Computed values

According to PBEsol, Ir at the Σ19 (116)[1-10] symmetric tilt grain boundary in bcc Mo (one solute atom per 0.61 nm²) (remark: the same calculation in r2SCAN missed its lab check) has a segregation energy at the most stable site, relative to a substitutional site in bulk Mo (negative = favorable segregation) of -1.54 eV.